Calculated properties

Within MS-B86bl, anatase-type stannic oxide is found to have an energy of formation of -1.5 eV per atom. As measured, SnO2 (P42/mnm) has a formation enthalpy of -137.8 kcal/mol, or -1.992 eV/atom (crystalline).

Within PBEsol, Al3Au5 (#65) is found to have a density of states within about 0.2 eV of the Fermi level of 0.229 states/eV per atom.

Sn2Fe3 (#166) (+3% uniaxial deformation along [0001], cell otherwise fixed) was studied in PBEsol+DMFT, where its calculated band gap equals 0.0 eV.

PZT 50/50 (#123) was studied in MACE-MPA-0 (machine-learned potential) (remark: without LO-TO splitting), where its top optical phonon equals 716 cm⁻¹.

Al3Hg2IrHf3 (#189) (at a pressure of 12 GPa) was studied in r²SCAN, where its reflectance at 589 nm equals 48.70 %, its refractive index at 589 nm equals 3.830, its extinction coefficient at 589 nm equals 2.556, its refractive index at 193 nm equals 1.833 and its extinction coefficient at 193 nm equals 2.218.

GaAlCs2C4O12 (#2) was studied in rMS-RPBEl (remark: doubtful), where its hole mass (harmonic mean over directions) equals 5.646 m_e.

Within PBEsol, CuCo2VZr2 (#1) is found to have an energy of formation of -0.2 eV per atom.

Within r²SCAN, Zr4Ti4CuAg3 (Cm) is found to have a density of states within about 0.4 eV of the Fermi level of 0.760 states/eV per atom.

InGeSb (Cm) (on the lattice of InSnSb) was studied in TM, where its density of states within about 0.4 eV of the Fermi level equals 0.487 states/eV per atom.

Within PET-OMAD-S (machine-learned potential), V2NbGe2Si4 (#42) is found to have an energy of formation of -0.4 eV per atom.

sodium hydrogen sulfide (#26) was studied in evGW0@r2SCAN, where its calculated smallest direct gap equals 6.080 eV.

titanium diboride (#191) (same cell size and shape as CrB2) was studied in PBEsol+DMFT, where its calculated band gap equals 0.0 eV. When unstrained TiB2 (P6/mmm) is measured, the band gap is 0 eV (a metal, no gap).

Rh2RuTi3 (#123) was studied in LDA, where its reflectance at 589 nm equals 50.44 %, its refractive index at 589 nm equals 4.098, its extinction coefficient at 589 nm equals 2.662, its refractive index at 193 nm equals 0.879 and its extinction coefficient at 193 nm equals 2.646.

Ir5W (#38) was studied in PBEsol, where its energy of formation equals -0.2 eV per atom.

Within rev-vdW-DF2, Sn2TeS6 (P-31m) is found to have a shear modulus (Hill average) of 18.44 GPa, a Young's modulus (Hill average) of 46.47 GPa, an elastic constant C11 of 103.4 GPa, an elastic constant C12 of 34.10 GPa and an elastic constant C13 of 13.37 GPa.

Within PBEsol, NiCo5 (#65) (+0.8% strain applied along the [100] axis) is found to have a volume of 10 Å³ per atom.

Within r²SCAN, Pd3Ir4V (#139) is found to have an energy of formation of -0.1 eV per atom.

Within HSE06, In2K2S3Te (#5) (+1% (010) biaxial strain) is found to have a calculated smallest direct gap of 2.778 eV, an energy relative to the unstrained cell of 0.726 meV/atom and a mean in-plane stress, positive in tension of 0.386 GPa.

Within PET-OMat-S (machine-learned potential), Ni7V (#225) (+2% (001) biaxial strain) is found to have a volume of 11 Å³ per atom.

Within GFN1-xTB (tight binding), Cu8Ag (#162) is found to have a volume of 14 Å³ per atom.

Within PET-MAD-S 1.6+D3(BJ) (machine-learned potential), SnZnCl6 (#147) is found to have a bulk modulus of 23 GPa.

cubic germanium monotelluride (#225) was studied in PBEsol0 (remark: doubtful), where its calculated smallest direct gap equals 1.030 eV.

Within MN12-SX, CuAgCs2Br6 (#139) is found to have a calculated smallest direct gap of 0.548 eV.

ULi4O5 (#87) was studied in r2SCAN+D4, where its volume equals 10 Å³ per atom.